Within rev-vdW-DF2, In at the Sn site of monolayer SnSe in its puckered, phosphorene-type phase (free-standing) is found to have a most stable charge with Fermi level in mid gap of -1 e.
Ir replacing Ru at the I1 fault, (0001) plane, in hexagonal ruthenium (Ru) in #194 was studied in r2SCAN (remark: this method missed its lab check), where its change in the fault energy per 1% of sites (estimated for a dilute random solution) equals -2.0 mJ/m².
A Ga atom (bonded to 4 O; 3.37 Å from the defect) at an O vacancy holding one H (charge -1; as H on metal; the missing O was bonded to 3 Ga; nearest metals Ga at 1.5 Å, Ga at 1.6 Å, Ga at 2.1 Å, Ga at 2.7 Å and Ga at 3.4 Å) in a-In–Ga–Zn–O with cation ratio In:Ga:Zn = 1:4:1 was studied in HSE06 on r2SCAN geometries (remark: such values missed their lab check; a learned potential made the glass; metals trap two of the electrons, and in HSE06 such forms are almost never as stable as charge +1), where its quadrupole coupling C_Q of ⁷¹Ga equals -18.5 MHz.
O vacancy in amorphous Ga–Zn–O with a cation ratio Ga:Zn of 5:1 (174-atom model no. 4, EF = E_CBM, chemical potential from ½O2) was studied in r2SCAN (remark: a learned potential made the glass; not checked against measurements), where its lowest formation energy plus long-range migration barrier (charge +2) equals 5.04 eV.